First-principles data

1. atomic H adsorbate on the Si termination of Mo3Si(110) after preadsorption of F to an areal density of 8.9 atoms/nm², 1.35 nm² surface supercell: optB88-vdW//rev-vdW-DF2 (remark: the same calculation in rev-vdW-DF2 missed its lab check on clean surfaces; the surface itself rearranges) formation energy relative to H2(g) -0.24 eV, weakening of adsorption relative to the clean surface (positive if weaker) -0.21 eV
2. bare Ir(111), band of the antisymmetric C-H stretch of CH3 bonded to Ga (4 modes per cell) at the reacting site after the step GaMe3 → GaMe2* + Me*, 1.0 nm² cell: DFT (PBEsol) (remark: such values missed their lab check in r2SCAN+rVV10; the product may have lower forms) intensity-weighted centroid of the harmonic frequencies 3053 1/cm
3. clean (111) surface of rhodium, band of the symmetric Mo-O stretch of O bonded to Mo and Rh (one mode per cell) at the reacting site before the step MoO2Cl* → MoO2* + Cl* (earlier: MoO2Cl2 dissociates at its bond to Cl), 1.0 nm² supercell: DFT (PBEsol) (remark: such values missed their lab check in r2SCAN+rVV10) band position (harmonic approximation) 808 1/cm
4. amorphous In-Ga-Zn oxide (In:Ga:Zn = 2:3:1), O atom (bonded to 1 In, 1 Ga and 2 Zn at 1.88 to 2.11 Å), defect-free, quenched sample 7: DFT (r2SCAN) (remark: such values missed their lab check; a learned potential made the glass) ¹⁷O NMR quadrupolar coupling parameter C_Q -1.38 MHz, quadrupole asymmetry parameter η 0.85